harmonic transition-state theory on RPBE//rev-vdW-DF2 run on (CH3)3CNH* dissociation to (CH3)3CN* + H* at the (321) surface of molybdenum finished: log10 of the forward rate coefficient in s⁻¹ at 200 °C = 1.1, log10 of the forward rate coefficient in s⁻¹ at 300 °C = 3.2, log10 of the forward rate coefficient in s⁻¹ at 400 °C = 4.6, common logarithm of the rate constant of the back reaction in s⁻¹ per site, at 300 °C and unit coverages = -0.9
harmonic transition-state theory on rev-vdW-DF2 run on HCN* dissociation to CN* + H* at the (0001) surface of ruthenium (remark: this method missed its lab check on barriers) finished: log10 of the forward rate coefficient in s⁻¹ at 200 °C = 6.8, log10 of the forward rate coefficient in s⁻¹ at 300 °C = 8.0, log10 of the forward rate coefficient in s⁻¹ at 400 °C = 8.9, common logarithm of the rate constant of the back reaction in s⁻¹ per site, at 300 °C and unit coverages = 5.9, log10 of the reaction probability per gas-surface collision at 300 °C = 0.0
harmonic transition-state theory on RPBE//rev-vdW-DF2 run on dissociation of adsorbed H2 into 2 adsorbed H atoms on Rh(111) at an O precoverage of 9.9 nm⁻², A = 1.01 nm² (remark: the layer rearranges into a higher form than its reference, and a lower one may exist; the search may have missed a lower arrangement of the layer; getting through the layer probably has a higher barrier) finished: log10 of the forward rate coefficient in s⁻¹ at 200 °C = 3.5, log10 of the forward rate coefficient in s⁻¹ at 300 °C = 4.7, log10 of the forward rate coefficient in s⁻¹ at 400 °C = 5.5, common logarithm of the rate constant of the back reaction in s⁻¹ per site, at 300 °C and unit coverages = 9.9, log10(s_r) at 300 °C, with s_r the reactive sticking coefficient without blocking by the layer = -8.0